| Formula | System | Theory | Remark | Maximum ALD window temperature in a 50–400 °C scan [°C] |
|---|---|---|---|---|
| ABC-type thermal Rh ALD on Rh(111) (A: Rh(acac)(CO)<sub>2</sub>, B: O<sub>2</sub>, C: H<sub>2</sub>) | doses: 10 Pa for 2 s then 100 Pa for 10 s then 100 Pa for 10 s, with 5 s purges, acac: acetylacetonate | a mean-field microkinetic model on rev-vdW-DF2 (worse than guessing on published processes) | this model missed its lab check; the model has no sink for the precursor's carbon, so any that stays limits growth; no sign that the precursor is stable; the precursor may go on decomposing, so the real window may end far lower; the film may be impure | 275 |
| Ru growth on Ru(10-15) by thermal ALD with alternating pulses of Ru(acac)2(CO)<sub>2</sub> and O<sub>3</sub> | doses: 10 Pa for 2 s then 100 Pa for 10 s, with 5 s purges, acac: acetylacetonate | a mean-field microkinetic model on rev-vdW-DF2 (worse than guessing on published processes) | this model missed its lab check; every site acts as a step edge in the model; the precursor already loosens a ligand as it lands; the model has no sink for the precursor's carbon, so any that stays limits growth; no sign that the precursor is stable; saturation is unsure, as dense layers rebuild the surface; rests on which adsorbates are assumed to crowd each other; the precursor may go on decomposing, so the real window may end far lower; the film may be impure | 400 |